polar Pca2_1 ZrO2(001) slab between the Ti faces of two TiN(111) electrodes shorted together, 8 cation planes thick, rock-salt TiN strained to fit the film, abrupt single-domain model, polarization counted from cubic fluorite, polarized from bottom to top, with one O moved from the film's outermost layer into the electrode at the top interface, one per 80 Å², neutral cell by PBEsol with a finer k-mesh on r²SCAN+rVV10 geometries (remark: the same calculation in r2SCAN+rVV10 missed its lab check; an electrode reconstructed; the defect may be spread over several sites) -> net energy of relocating that O atom into the electrode -0.41 eV
short-circuited RuAl(110)/HfO2(001)/RuAl(110) capacitor with a ferroelectric Pca2_1 film, 8 cation planes thick, CsCl-type RuAl strained to fit the film, abrupt single-domain model, polarization counted from cubic fluorite, polarized from bottom to top, with one O moved from the film's outermost layer into the electrode at the bottom interface, one per 79 Å², neutral cell by PBEsol with a finer k-mesh on r²SCAN+rVV10 geometries (remark: the same calculation in r2SCAN+rVV10 missed its lab check) -> net energy of relocating that O atom into the electrode 2.25 eV
a shorted capacitor of polar (Pca21) HfO2 (001) between W(110) electrodes, 8 cation planes thick, bcc W strained to fit the film, abrupt single-domain model, polarization counted from cubic fluorite, polarized from bottom to top, with one O moved from the film's outermost layer into the electrode at the top interface, one per 79 Å², neutral cell by r²SCAN+rVV10 (remark: this method missed its lab check) -> net energy of relocating that O atom into the electrode 3.46 eV
orthorhombic (Pca2_1) HfO2(001) ferroelectric capacitor with Ir(110) electrodes at zero bias, 8 cation planes thick, fcc Ir strained to fit the film, abrupt single-domain model, polarization counted from cubic fluorite, polarized from bottom to top, with one O moved from the film's outermost layer into the electrode at the top interface, one per 79 Å², neutral cell by LDA on r²SCAN+rVV10 geometries (remark: the same calculation in r2SCAN+rVV10 missed its lab check; an electrode reconstructed; the defect may be spread over several sites) -> net energy of relocating that O atom into the electrode 4.69 eV
orthorhombic (Pca2_1) Hf0.5Zr0.5O2(001) ferroelectric capacitor with Ti(0001) electrodes at zero bias, 8 cation planes thick, ordered alloy, hcp Ti strained to fit the film, abrupt single-domain model, polarization counted from cubic fluorite, polarized from bottom to top, with one O moved from the film's outermost layer into the electrode at the bottom interface, one per 79 Å², neutral cell by RPBE on r²SCAN+rVV10 geometries (remark: the same calculation in r2SCAN+rVV10 missed its lab check; the film became distorted at an interface) -> net energy of relocating that O atom into the electrode 0.38 eV
orthorhombic (Pca2_1) Hf0.5Zr0.5O2(001) ferroelectric capacitor with Cu(111) electrodes at zero bias, 8 cation planes thick, ordered alloy, fcc Cu strained to fit the film, abrupt single-domain model, polarization counted from cubic fluorite, polarized from bottom to top, with one O moved from the film's outermost layer into the electrode at the bottom interface, one per 79 Å², neutral cell by PBEsol on r²SCAN+rVV10 geometries (remark: the same calculation in r2SCAN+rVV10 missed its lab check; the moved atom left the layer that it was put in; includes the electrode's rearranging) -> net energy of relocating that O atom into the electrode 0.38 eV
short-circuited CoSi2(001)/ZrO2(001)/CoSi2(001) capacitor with a ferroelectric Pca2_1 film and Co-terminated electrodes, 8 cation planes thick, fluorite-type CoSi2 strained to fit the film, abrupt single-domain model, polarization counted from cubic fluorite, polarized from bottom to top, with one O moved from the film's outermost layer into the electrode at the top interface, one per 53 Å², neutral cell by LDA on r²SCAN+rVV10 geometries (remark: the same calculation in r2SCAN+rVV10 missed its lab check) -> net energy of relocating that O atom into the electrode 3.25 eV
orthorhombic (Pca2_1) Hf0.5Zr0.5O2(001) ferroelectric capacitor with Hf(0001) electrodes at zero bias, 8 cation planes thick, ordered alloy, hcp Hf strained to fit the film, abrupt single-domain model, polarization counted from cubic fluorite, polarized from bottom to top, with one O moved from the film's outermost layer into the electrode at the bottom interface, one per 79 Å², neutral cell by PBEsol on r²SCAN+rVV10 geometries (remark: the same calculation in r2SCAN+rVV10 missed its lab check; the electrode is strained by up to 5.1%) -> net energy of relocating that O atom into the electrode 0.05 eV